formula & symmetry & system & theory & remark & transverse orbital magnetoresistance Δρ/ρ (averaged over three axes, with field times mean free path at 100 T nm) [%] & transverse orbital magnetoresistance Δρ/ρ (averaged over three axes, with field times mean free path at 1000 T nm) [%] & longitudinal orbital magnetoresistance Δρ/ρ (averaged over three axes, with field times mean free path at 100 T nm) [%] & longitudinal orbital magnetoresistance Δρ/ρ (averaged over three axes, with field times mean free path at 1000 T nm) [%] \\
\hline
hexagonal Zr$_5$Al$_4$ & P6$_3$/mcm, #193 & cell and coordinates from the r²SCAN meta-GGA & r²SCAN + SOC + Boltzmann transport with a constant mean free path & not checked against measurements & 3.3 & 54 & 1.4 & 17 \\
tetragonal Ca$_5$Cu$_2$Cd & I4/mcm, #140 & cell and coordinates from the r²SCAN meta-GGA & r²SCAN + SOC + Boltzmann transport with a constant mean free path & not checked against measurements & 6.1 & 130 & 3.3 & 50 \\
antiperovskite Y$_3$AlC & - & cell and coordinates from the r²SCAN meta-GGA & LAK + Boltzmann transport with a constant mean free path & not checked against measurements; its Fermi surface is small, so slight doping could change this greatly & 6.1 & 200 & 1.3 & 11 \\
rhombohedral ordered Na$_{0.5}$Li$_{2.5}$Sn$_2$ & R3m, #160 & cell and coordinates from the r²SCAN meta-GGA & PBEsol + Boltzmann transport with a constant mean free path & not checked against measurements & 2.6 & 59 & 1.4 & 23 \\